First-principles data

TiCl4/hydroxylated m-ZrO2(001), bridging OH density 7.5 nm⁻², non-dissociative adsorption, θ = 0.93 nm⁻² by HSE06-D3//r2SCAN+rVV10 (remark: not checked against measurements; at best metastable, as a reacted form is lower in r2SCAN+rVV10) -> E_ads (negative for stable adsorption) -2.44 eV
adsorbed CH3 on the Ni-terminated (100) surface of δ-Ni2Si (axis convention b < a < c) by rev-vdW-DF2 (remark: this method missed its lab check) -> adsorption energy (negative values indicate binding) -2.18 eV, ΔE_form (ref. CH4(g) and H2(g)) 0.28 eV
OH on W(110) precovered with 0.5 ML O in threefold hollow sites, (2×1) cell, non-dissociative adsorption, θ = 0.88 nm⁻² by rev-vdW-DF2 (remark: not checked against measurements) -> E_ads (negative for stable adsorption) -4.27 eV
EtOH adsorbed on amorphous SiO2 with 4.1 Si-CH3 per nm², coverage 0.69 per nm², intact by CCSD(T)-corrected RPA+rSE//r2SCAN+rVV10 (remark: not checked against measurements; one small patch, and a learned potential made the glass) -> E_ads (negative for stable adsorption) -0.44 eV
adsorbed I atom on the mixed Al–Ni termination of NiAl(110) in the presence of preadsorbed Cl (7.5 atoms nm⁻²), 0.94 nm² of surface per periodic cell by r2SCAN+rVV10//rev-vdW-DF2 (remark: the same calculation in rev-vdW-DF2 missed its lab check on clean surfaces) -> adsorption energy (negative values indicate binding) -2.87 eV, change in adsorbate binding energy from the clean surface (positive = weakened, negative = strengthened) 0.03 eV
3-hexyne adsorbed on amorphous Al2O3 with 7.2 OH per nm², non-dissociative adsorption, θ = 0.45 nm⁻² by rev-vdW-DF2//r2SCAN+rVV10 (remark: not checked against measurements; one small patch, and a learned potential made the glass; the surface is metastable, as it has a lower form; a bond of the surface opens) -> E_ads (negative for stable adsorption) -0.78 eV
cyclo[CH(SiH3)CHCHCHCH] adsorbed on Co/Si-terminated CoSi2(110) by r2SCAN+rVV10//rev-vdW-DF2 (remark: the same calculation in rev-vdW-DF2 missed its lab check) -> adsorption energy (negative values indicate binding) -1.70 eV, ΔE_f (vs. SiH4(g), CH4(g), H2(g)) 5.06 eV
trimethyl(pyrrolidino)silane adsorbed on Si(100)-(2×1), with one Cl on each dimer atom, coverage 0.85 per nm², intact by r2SCAN+rVV10 (remark: not checked against measurements) -> E_ads (negative for stable adsorption) -0.53 eV
TiF4 adsorbed on Al-terminated γ-TiAl(110) by optB88-vdW//rev-vdW-DF2 (remark: the same calculation in rev-vdW-DF2 missed its lab check) -> adsorption energy (negative values indicate binding) -2.66 eV, formation energy with Ti(s), HF(g) and H2(g) as reference states -8.64 eV
Ni(tmeda)Cl2 adsorbed on Ni/Si-terminated NiSi(111) precovered with 2.6 Si per nm², 1.54 nm² cell, tmeda: tetramethylethylenediamine by r2SCAN+rVV10//rev-vdW-DF2 (remark: the same calculation in rev-vdW-DF2 missed its lab check on clean surfaces; an adsorbed state may be short-lived; may be bound too weakly, as this method favours another spin) -> adsorption energy (negative values indicate binding) -1.54 eV
H2O on the bare 4H-SiC(11-20) surface, non-dissociative adsorption, θ = 0.93 nm⁻² by RPBE-D3//r2SCAN+rVV10 (remark: the same calculation in r2SCAN+rVV10 missed its lab check; the search probably missed a loosely bound state; at best metastable, as a reacted form is lower in r2SCAN+rVV10) -> E_ads (negative for stable adsorption) 2.03 eV
(CH3)2NNH2 adsorbed on the Mo(110) surface precovered with 1.8 × 10^14 CH2CHCHCH2/cm², 1.12 nm² of surface per periodic cell by RPBE//rev-vdW-DF2 (remark: the same calculation in rev-vdW-DF2 missed its lab check on clean surfaces) -> adsorption energy (negative values indicate binding) -0.10 eV, change in adsorbate binding energy from the clean surface (positive = weakened, negative = strengthened) 0.52 eV
Al(CH3)3 on Al-terminated θ-CuAl2(001) by RPBE//rev-vdW-DF2 (remark: the same calculation in rev-vdW-DF2 missed its lab check) -> adsorption energy (negative values indicate binding) -0.21 eV, formation energy with Al(s), CH4(g) and H2(g) as reference states 1.90 eV
O-precovered Ru(0001) (5.9 O per nm²) with adsorbed O2, 1.02 nm² of surface per periodic cell by optB88-vdW//rev-vdW-DF2 (remark: the same calculation in rev-vdW-DF2 missed its lab check on clean surfaces) -> adsorption energy (negative values indicate binding) -1.97 eV
hexafluorobutadiene adsorbed on TiN(111), with a full layer of NH in the places of the next N, non-dissociative adsorption, θ = 1.08 nm⁻² by vdW-DF2 (remark: not checked against measurements; an idealized termination) -> E_ads (negative for stable adsorption) -0.40 eV
pyridine adsorbed on fluorinated rutile TiO2(110), with 5.2 terminal F and 5.2 bridging F per nm², non-dissociative adsorption, θ = 0.87 nm⁻² by HSE06-D3//r2SCAN+rVV10 (remark: not checked against measurements; depends on the slab's thickness; the surface is metastable, as it has a lower form) -> E_ads (negative for stable adsorption) -0.72 eV
EtOH adsorbed on bare Ta(110), coverage 0.81 per nm², intact by vdW-DF2 (remark: the same calculation in r2SCAN+rVV10 missed its lab check; at best metastable, as a reacted form is lower in r2SCAN+rVV10) -> E_ads (negative for stable adsorption) -0.75 eV
Hf(NEtMe)4 adsorbed on bare monoclinic HfO2(-111), non-dissociative adsorption, θ = 0.76 nm⁻² by RPBE-D3//r2SCAN+rVV10 (remark: not checked against measurements) -> E_ads (negative for stable adsorption) -3.00 eV
CH3Cl adsorbed on Co(0001) by RPBE//rev-vdW-DF2 (remark: the same calculation in rev-vdW-DF2 missed its lab check) -> adsorption energy (negative values indicate binding) 0.15 eV, ΔE_f (vs. CH4(g), HCl(g), H2(g)) 1.08 eV
Rh(111) with adsorbed HCl and no other surface species or termination layer, non-dissociative adsorption, θ = 1.01 nm⁻² by r2SCAN+rVV10 (remark: this method missed its lab check; at best metastable, as a reacted form is lower in r2SCAN+rVV10) -> E_ads (negative for stable adsorption) -0.44 eV
(CH3)2AlCl adsorbed on unterminated Ir(111), non-dissociative adsorption, θ = 0.98 nm⁻² by r2SCAN+rVV10 (remark: this method missed its lab check; partly dissociated, with a bond stretched by over 18%; counts from the monomer, though the vapour can be largely dimers) -> E_ads (negative for stable adsorption) -2.44 eV
HfCl4 adsorbed on Si0.5Ge0.5(100), with OH on each dimer's Si and H on its Ge, on alternate sides of the row, coverage 0.82 per nm², intact by HSE06-D3//r2SCAN+rVV10 (remark: not checked against measurements; one random arrangement of the alloy) -> E_ads (negative for stable adsorption) -1.36 eV
H2O adsorbed on Al/Co-terminated CoAl(110) by r2SCAN+rVV10//rev-vdW-DF2 (remark: the same calculation in rev-vdW-DF2 missed its lab check; the slab's lower magnetic state isn't used) -> adsorption energy (negative values indicate binding) -0.48 eV
AlMe3 adsorbed on hydroxylated bixbyite Y2O3(111), with 3.1 bridging OH per nm², non-dissociative adsorption, θ = 0.52 nm⁻² by RPA+rSE@PBEsol//r2SCAN+rVV10 (remark: not checked against measurements; counts from the monomer, though the vapour can be largely dimers) -> E_ads (negative for stable adsorption) -2.64 eV
adsorbed F atom on the bare (10-10) surface of AlN, adsorbate surface density 1.08 × 10¹⁸ m⁻² by RPBE-D3//r2SCAN+rVV10 (remark: not checked against measurements) -> E_ads (negative for stable adsorption) -4.51 eV, E_ads (vs. ½ F2) -3.53 eV
Al(CH3CH(CH2)CH3)2(N(CH3)2) adsorbed on Al-terminated Al3Ta(110) by rev-vdW-DF2 (remark: this method missed its lab check) -> adsorption energy (negative values indicate binding) -2.10 eV, formation energy taking Al(s), CH4(g), NH3(g) and H2(g) as the reference states 4.63 eV
CF4 over hydroxylated h-La2O3(0001) (hexagonal, 10.0 OH per nm²), non-dissociative adsorption, θ = 0.83 nm⁻² by RPBE-D3//r2SCAN+rVV10 (remark: not checked against measurements; one of several forms of this termination; the surface is metastable, as it has a lower form) -> E_ads (negative for stable adsorption) -0.11 eV
SiF3CH3 adsorbed on Si-terminated Mo3Si(110) by optB88-vdW//rev-vdW-DF2 (remark: the same calculation in rev-vdW-DF2 missed its lab check) -> adsorption energy (negative values indicate binding) -0.41 eV, formation energy relative to CH4(g), SiH4(g), HF(g) and H2(g) -4.43 eV
MeSH adsorbed on bare β-Mo2N(001), non-dissociative adsorption, θ = 0.69 nm⁻² by rev-vdW-DF2 (remark: the same calculation in r2SCAN+rVV10 missed its lab check; the surface is metastable, as it has a lower form; at best metastable, as a reacted form is lower in r2SCAN+rVV10) -> E_ads (negative for stable adsorption) -1.21 eV
HfCp(NMe2)3 adsorbed on bare bixbyite In2O3(111), non-dissociative adsorption, θ = 0.56 nm⁻² by ωB97M-V//r2SCAN+rVV10 (remark: not checked against measurements) -> E_ads (negative for stable adsorption) -2.87 eV
SiCl2F2 adsorbed on the (10-12) facet of TaSi2 with Si as the terminating layer by rev-vdW-DF2 (remark: this method missed its lab check) -> adsorption energy (negative values indicate binding) -0.33 eV, formation energy relative to HF(g), SiH4(g), HCl(g) and H2(g) -4.46 eV
atomic F adsorbed on hydroxylated wurtzite ZnO(0001), with 5.6 bridging OH per nm², adsorbate surface density 0.92 × 10¹⁸ m⁻² by RPBE-D3//r2SCAN+rVV10 (remark: not checked against measurements; a self-trapped state could be lower; the gap nearly closes, so it's sensitive to the cell and method; the slab has an unscreened polarization field) -> E_ads (negative for stable adsorption) -2.95 eV, E_ads (vs. ½ F2) -1.97 eV